We ran r2SCAN meta-GGA on the Cu-Ti-In compound Cu2TiIn (space group P63/mmc) and found that its first-neighbor distance r(Cu–Cu) is 2.39 Å, its distance between the nearest copper and indium atoms is 2.59 Å and its distance between the nearest copper and titanium atoms is 2.65 Å.

We ran r2SCAN+rVV10 on CH5MnO4P (space group Pnma) (remark: elastically unstable) and found that its elastic constant C44 is -6.1 GPa, its elastic constant C55 is 6.9 GPa and its elastic constant C66 is 5.2 GPa.

We ran r2SCAN meta-GGA on KSrOsO4 (potassium strontium osmium oxide) (space group I4mm) and found that its average volume per atom is 13.9 Å³/atom.

We ran r2SCAN+rVV10 on Li4Dy3HoTe8 (lithium dysprosium holmium telluride) (space group R-3m) and found that its me* (∥ ab) is 0.36 mₑ and its effective electron mass in the c direction is 0.49 mₑ.